Computed values

RPBE//rev-vdW-DF2 gives an adlayer of chd on Rh(111) (1.01 nm² cell, chd: 1,3-cyclohexadiene) (remark: not checked against measurements) an average E_ads at 1.0 adsorbates/nm², negative for exothermic adsorption of -0.70 eV, an average E_ads at 2.0 adsorbates/nm², negative for exothermic adsorption of -0.42 eV and an average E_ads at 3.0 adsorbates/nm², negative for exothermic adsorption of -0.14 eV. optB88-vdW//rev-vdW-DF2 predicts that an adlayer of NH3 on Mo/Si-terminated tetragonal MoSi2(110) (1.25 nm² cell) (remark: not checked against measurements; the program warned about an electronic state) has an average E_ads at 5.6 adsorbates/nm², negative for exothermic adsorption of -0.88 eV. r2SCAN+rVV10//rev-vdW-DF2 gives a layer of ethylbenzene adsorbed on the Mo(110) surface (1.75 nm² cell, PhEt: ethylbenzene) (remark: not checked against measurements; a forced packing, past saturation) an average E_ads at 2.9 adsorbates/nm², negative for exothermic adsorption of -2.16 eV. r2SCAN+rVV10//rev-vdW-DF2 predicts that an adlayer of NO on Si-terminated Mo3Si(110) (1.35 nm² cell) (remark: not checked against measurements; the surface itself rearranges; may be too high, as it was run without spin) has an average E_ads at 11.8 adsorbates/nm², negative for exothermic adsorption of -1.90 eV, an average E_ads at 13.3 adsorbates/nm², negative for exothermic adsorption of -1.71 eV and an average E_ads at 14.0 adsorbates/nm², negative for exothermic adsorption of -1.64 eV. r2SCAN+rVV10//rev-vdW-DF2 gives a layer of ethylbenzene adsorbed on the Ru(10-11) surface (0.93 nm² cell, PhEt: ethylbenzene) (remark: not checked against measurements) an average E_ads at 1.1 adsorbates/nm², negative for exothermic adsorption of -3.25 eV, an average E_ads at 2.2 adsorbates/nm², negative for exothermic adsorption of -2.74 eV and an average E_ads at 3.2 adsorbates/nm², negative for exothermic adsorption of -1.94 eV. RPBE//rev-vdW-DF2 predicts that an adlayer of iPr-dad on Co/Si-terminated CoSi2(110) (1.62 nm² cell, iPr-dad: 1,4-diisopropyl-1,4-diazabutadiene) (remark: not checked against measurements) has an average E_ads at 0.6 adsorbates/nm², negative for exothermic adsorption of -0.35 eV, an average E_ads at 1.2 adsorbates/nm², negative for exothermic adsorption of -0.41 eV, an average E_ads at 1.9 adsorbates/nm², negative for exothermic adsorption of 0.20 eV and an average E_ads at 2.5 adsorbates/nm², negative for exothermic adsorption of 1.65 eV. r2SCAN+rVV10//rev-vdW-DF2 gives surface-bound NO on the mixed Al/Co-terminated (110) plane of CoAl (surface cell area 0.91 nm²) (remark: not checked against measurements; the energy of spin polarization is rev-vdW-DF2's; the slab's lower magnetic state isn't used) an average E_ads at 8.8 adsorbates/nm², negative for exothermic adsorption of -2.36 eV, an average E_ads at 9.9 adsorbates/nm², negative for exothermic adsorption of -2.28 eV and an average E_ads at 13.2 adsorbates/nm², negative for exothermic adsorption of -2.05 eV. RPBE//rev-vdW-DF2 predicts that an adlayer of C6H6 on Si-terminated C49-TiSi2(021) (axes a < c < b) (1.36 nm² cell) (remark: not checked against measurements) has an average E_ads at 0.7 adsorbates/nm², negative for exothermic adsorption of 0.18 eV, an average E_ads at 1.5 adsorbates/nm², negative for exothermic adsorption of 0.19 eV, an average E_ads at 2.2 adsorbates/nm², negative for exothermic adsorption of 0.21 eV and an average E_ads at 2.9 adsorbates/nm², negative for exothermic adsorption of 0.27 eV. r2SCAN+rVV10//rev-vdW-DF2 gives Ir(111) slab with an AlCl adsorbate layer (surface cell area 1.03 nm²) (remark: not checked against measurements) an average E_ads at 1.0 adsorbates/nm², negative for exothermic adsorption of -4.18 eV, an average E_ads at 7.8 adsorbates/nm², negative for exothermic adsorption of -4.38 eV, an average E_ads at 8.7 adsorbates/nm², negative for exothermic adsorption of -4.18 eV, an average E_ads at 9.7 adsorbates/nm², negative for exothermic adsorption of -4.06 eV and an average E_ads at 10.7 adsorbates/nm², negative for exothermic adsorption of -3.88 eV.